Calculated properties

Formula  Symmetry  System  Functional  Remark  Result  measured
MnZn(110) surface  Pm-3m  12.7 Å slab  GGA-PBE  not the ground state; doubtful  spin polarization near the Fermi level -52.65 %  -
rutile-type iridium oxide  -  neutral H interstitial (H_i), simulation box of 24 atoms  RPBE  -  DOS within ~0.4 eV of E_F 0.439 states/eV per atom  -
RbCuBr3(010) surface  Pbcn  12.2 Å slab  DFT-LDA  not the ground state; doubtful  E_vac − E_F 5.07 eV  -
ilmenite-type LiNbO3  R-3  (0001) surface, 18.5 Å film  GGA-PBEsol  -  EA 2.73 eV  LiNbO3 (R3c): electron affinity 1.5 eV